First-principles data

formula, space group, functional, result
Ge1 Ru3 Si2 Ti3, P-62m, optB86b-vdW, density of states within about 0.2 eV of the Fermi level 0.591 states/eV per atom
NiRu2Al3 intermetallic, P-3m1, r2SCAN, density 7.435 g/cm³; mean distance to the nearest neighbour 2.521 Å; lattice constant a 4.165 Å; lattice constant c 5.080 Å; mean distance from the Ru site to its 8 nearest neighbours 2.546 Å